Simulation summary

We ran MACE-MPA-0 (machine-learned potential) on Ta5Fe [No. 123] and found that its formation energy per atom is 0.0 eV per atom. We ran PET-OMat-S (machine-learned potential) on Cs3LaY2S6 [Cm] and found that its shear modulus (VRH average) is 20.34 GPa, its isotropic Young's modulus in the Voigt–Reuss–Hill (VRH) scheme is 51.81 GPa, its Poisson's ratio (Hill) is 0.274, its longitudinal acoustic velocity (polycrystalline average) is 3.992 km/s, its transverse acoustic velocity v_T in polycrystalline form is 2.229 km/s and its Debye temperature from elastic constants is 236.0 K. When IrIn6 [No. 123] is calculated with DFT (PBEsol) (remark: without LO-TO splitting), the ω_max(Γ) is 160 cm-1. When Sc2Se [I4/mmm] is calculated with hybrid DFT (HSE06), the calculated band gap is 0.0 eV. When ordered Sn0.5Ge1.5C3 [No. 119] is calculated with DFT (PBEsol), the average volume per atom is 11 Å3/atom. When Pd5GaP [No. 123] is calculated with hybrid DFT (HSE06), the formation energy per atom is -0.8 eV per atom. We ran DFT (PBEsol) on Hf2NbSb [P4/mmm] and found that its elastic stiffness coefficient c13 is 82.25 GPa, its elastic stiffness coefficient c33 is 249.4 GPa, its elastic stiffness coefficient c44 is 76.44 GPa, its isotropically averaged Drude plasma energy is 4.257 eV, its ω_p (basal plane) is 3.851 eV and its c-axis Drude plasma frequency is 4.971 eV. When ordered BeZn1.5Cd0.5SeTe2 [No. 5] (uniaxially strained by +1% along [100]) is calculated with hybrid DFT (HSE06), the min. optical phonon freq. at Γ (imag. as negative) is 47.81 cm-1. When 1T-tantalum disulfide ((0001) biaxial strain, ε = -1.2%) is calculated with DFT (r2SCAN), the N(E) within ~0.2 eV of E_F is 0.492 states/eV per atom and the average Fermi velocity is 5.285 10⁵ m/s. We ran DD-r²SCANH on Rb2YScSe4 [No. 10] (under uniaxial strain of +2.4% in the [001] direction, other dimensions fixed) and found that its calculated band gap is 3.1 eV. We ran DFT (PBEsol) on Zr2CdN [Cmcm] and found that its average volume per atom is 17 Å3/atom. When Ag2SiSe3 [No. 15] is calculated with PET-OMat-S (machine-learned potential), the formation energy per atom is -0.2 eV per atom.